Calculated properties

AlIn2N3 (Cmc21)
functional: PET-OMAD-S (machine-learned potential)
enthalpy of mixing ΔH<sub>mix</sub> from the P63mc end members InN and AlN: 6.813 meV per atom